DFT results

compound & symmetry & case & method & remark & result \\
\hline
silicon dioxide (SiO2) & P42/mnm & cleavage along the (001) plane, rutile structure, cleaved between atomic layers 1.33 Å apart, both surfaces terminated by Si and O & HSE06 on r²SCAN geometries & not checked against measurements; may depend on the slab's thickness & relaxed work of separation W_sep in the 1×1 surface cell (both surfaces combined) 5.68 J/m^2 \\
Ru & P63/mmc & cleavage through a sheet of interstitial H in the (0001) plane, 5.26 H per nm² or 1 per 3 primitive cells of the plane, neutral cell, cut between atomic planes 2.13 Å apart & PBEsol on rescaled r²SCAN geometries & not checked against measurements & relaxed W_sep (total for the two surfaces) 5.27 J/m^2 \\